First-principles data

Formula & Space group & System & Functional & Remark & Electron effective mass m* [mₑ] \\
\hline
Zn3S2Te & P6_3mc, No. 186 & - & DFT (PBEsol) & doubtful: the gap is so narrow that the bands may be inverted & 0.11 \\
Sn2BO3Br & P321, No. 150 & - & r2SCAN meta-GGA & - & 0.80 \\
Sr2ZrSnO6 & P21/c & - & r2SCAN meta-GGA & - & 0.58 \\
Mg2Zn4InGa3O12 & Pm, No. 6 & - & DFT (PBEsol) & - & 0.20 \\
ZnTe (zinc telluride) & R-3m, No. 166 & 2D form, number of layers: 3 & mTASK & - & 0.12 \\
Sc2O2ClBr & Pmm2, No. 25 & - & HSE06+D3 & doubtful & 1.65 \\
CdMg2ZnTe4 & Pmm2, No. 25 & - & mTASK & - & 0.22 \\
RbBeI3 & C2/m, No. 12 & - & MS1 & - & 0.35 \\
AgAu3Hg4Se4 & P-1, No. 2 & - & DFT (PBEsol) & doubtful: the gap is so narrow that the bands may be inverted & 0.16 \\
InAl2Ga2Sb5 & Imm2, No. 44 & - & HSE06 hybrid DFT & - & 0.06 \\
MgNiO3 & R-3 & - & HSE06 hybrid DFT & - & 2.78 \\
γ-indium monoselenide & R3m, No. 160 & 2D form, 1 ML & HSE06+D3 & - & 0.19 \\
Bi2AlGaO6 & Pcc2, No. 27 & - & DFT (PBEsol) & - & 0.35 \\
CdZn4S4Te & C2, No. 5 & - & DFT (PBEsol) & - & 0.13 \\
BeCdSe2 & Pna21 & - & r2SCAN meta-GGA & - & 0.19 \\
SrHN & I4mm, No. 107 & - & rev-vdW-DF2 & - & 0.30 \\
BaSr5S3I6 & Cm, No. 8 & - & r²SCAN+D3(BJ) & doubtful & 0.82 \\
InGa4AlAs2N4 & P1 & - & r2SCAN meta-GGA & - & 0.15 \\
Rb2TiBr2Cl4 & I4/mmm & - & r2SCAN meta-GGA & doubtful & 2.40 \\
Cd2Si2Sb3As & C2, No. 5 & - & r2SCAN meta-GGA & - & 0.05 \\
Se (selenium) & C222_1, No. 20 & - & HSE03 & - & 0.74 \\
CsCuS & Cmcm, No. 63 & - & r²SCAN+SOC & - & 0.41 \\
Pb8SeSTe6 & P-1, No. 2 & - & DFT-LDA & doubtful: the result may have an error that comes from the set-up or the analysis & 0.11 \\
AcZn2VN4 & I-42m, No. 121 & - & DFT (PBEsol) & - & 0.87 \\